Calculated properties

With PBEsol ΔSCF on r2SCAN+rVV10 geometries, we obtain for a surface Ta atom (bonded to 5 N, and to O of the adsorbate; 0.1 Å below the adsorbate-free surface's top heavy atom; Ta-N 1.96 to 2.35 Å, Ta-adsorbate O 1.94 Å) beside reacted O3 (split into 3 × O (on Ta)) on clean c-TaN(100) with a distorted structure (θ = 0.65 nm⁻²) (remark: its lab check passed, but had no case like this; the thin slab distorts; the surface is metastable, as it has a lower form; the slab is probably too thin, so it may be 0.4 eV off; other products may be lower) a Ta 4f7/2 CLS relative to the substrate component of 0.36 eV. With PBEsol ΔSCF on r2SCAN+rVV10 geometries, we obtain for a Ta atom (bonded to 5 Cl, and to O of the surface) of intact adsorbed TaCl5 on a-Al2O3 (7.2 F/nm²) (θ = 0.90 nm⁻²) (remark: not checked against measurements; one small patch, and a learned potential made the glass; the surface is metastable, as it has a lower form; a bond of the surface opens; less sure for a transition metal in a compound) a Ta 4f7/2 BE shift from Ta with 5 bonded Cl neighbors in TaCl5 vapor of -0.60 eV.